According to DD-RSH-CAM, the point defect P_{Sb} (site 3 of 3) in Ga2AlAsSb2 (space group P2, #3) (1-in-8 replacement) has a theoretical widest gap in the density of states around EF of 1.068 eV and a theoretical HOMO-LUMO energy gap ΔEHL of 1.068 eV.

At the HISS level, radium yttrium osmium oxide (Ra2YOsO6) (space group Fm-3m, #225) (remark: not the ground state) shows a theoretical widest gap in the density of states around EF of 2.744 eV, a theoretical HOMO-LUMO energy gap ΔEHL of 2.744 eV and a largest single-site spin moment (m_max) of 1.755 Bohr magnetons.

According to r2SCAN, Se substituting for N (site 2 of 4) in Y3Sc4InN8 (space group P-4m2) (1 in 16) has a theoretical widest gap in the density of states around EF of 0.651 eV and a theoretical HOMO-LUMO energy gap ΔEHL of 0.000 eV.

According to HSE06, a neutral Se-on-S antisite in BaAg2GeSSe3 (space group P1) (32-atom cell) has a theoretical widest gap in the density of states around EF of 1.139 eV and a theoretical HOMO-LUMO energy gap ΔEHL of 1.139 eV.

At the HSE06 level, 24R-SiC shows a theoretical widest gap in the density of states around EF of 2.606 eV and a theoretical HOMO-LUMO energy gap ΔEHL of 2.606 eV. Measurements on it find a band gap of 2.73 eV (24R, 8 K, exciton energy gap).

At the PBEsol level, AuGaSe2 (space group Cc) shows a theoretical widest gap in the density of states around EF of 0.925 eV and a theoretical HOMO-LUMO energy gap ΔEHL of 0.925 eV.

According to HSE06, the point defect Te_{Se} in MgZn5S5Se (space group P3m1, #156) (1-in-4 replacement) has a theoretical widest gap in the density of states around EF of 2.307 eV and a theoretical HOMO-LUMO energy gap ΔEHL of 2.307 eV.

At the revPBE0 level, the neutral point defect Va_{O} (site 1 of 3) in magnesium zinc oxide (Mg5ZnO6) (space group P-3m1, #164) (48 atoms per supercell) (remark: doubtful) shows a theoretical widest gap in the density of states around EF of 2.925 eV.

At the HSE06+D3(BJ) level, a neutral Se vacancy (site 7 of 7) in In8Se7S (space group P3m1) (48-atom cell) shows a theoretical widest gap in the density of states around EF of 0.939 eV and a theoretical HOMO-LUMO energy gap ΔEHL of 0.939 eV.

According to PBEsol, the point defect Al_{Zn} (site 1 of 2) in CaZn2TeO6 (space group R3, #146) (1-in-8 replacement) (remark: doubtful) has a theoretical widest gap in the density of states around EF of 1.750 eV.

According to HSE06, the neutral point defect Va_{Al} (site 3 of 3) in indium gallium aluminum arsenide (In3GaAl3As7) (space group Imm2, #44) (28 atoms per supercell) has a theoretical widest gap in the density of states around EF of 0.697 eV and a theoretical HOMO-LUMO energy gap ΔEHL of 0.000 eV.

According to revTPSS, a neutral O interstitial in Ga6NP5 (space group C222) (24-atom cell) has a theoretical widest gap in the density of states around EF of 0.957 eV and a theoretical HOMO-LUMO energy gap ΔEHL of 0.957 eV.